DFT results

At the DFT-PBEsol level, the band of the Si-C stretch of CH2 bonded to C and Si (mixed with the skeletal bend at Si bonded to C, two Cl and O; symmetric Si-O stretch of O bonded to two Si; one mode per cell) at the reacting site after the step O-H* + Si(nPr)Cl3 → O-Si(nPr)Cl2* + HCl on α-cristobalite SiO2(101) with 4.9 single silanols per nm² (1.6 nm² cell) (remark: the product may have lower forms) shows a mean length of the stretching bonds of 1.846 Å.
According to r2SCAN+rVV10, the band of the Ge-B stretch of BH2 bonded to Ge and Si (mixed with the Si-B stretch of BH2 bonded to Ge and Si; motion of the slab's own bonds; one mode per cell) at the reacting site after the step B2H6(g) → BH3* + BH3(g) (at the two atoms of one dimer (bare Si and bare Ge)) on otherwise H-covered Si(001)-2×1 (2.4 nm² cell) (remark: the product may have lower forms) has a mean length of the stretching bonds of 2.109 Å, a Cartesian force constant between the bond's two atoms (along the bond) of 6.7 eV/Å² and a share of the named motion in the band of 44 %.
According to rev-vdW-DF2, the band of the antisymmetric Mo-F stretch of F bonded to Mo (2 modes per cell) at the reacting site after the step N-MoF5* + N2H4 → N-MoF4(NHNH2)* + HF (earlier: MoF6 binds at N-H and loses F as HF; one surface proton had also moved) on β-phase Si3N4 (0001) surface with areal densities of 6.0 NH2/nm² and 6.0 NH/nm² (1.5 nm² cell) (remark: the product may have lower forms) has a mean length of the stretching bonds of 1.972 Å.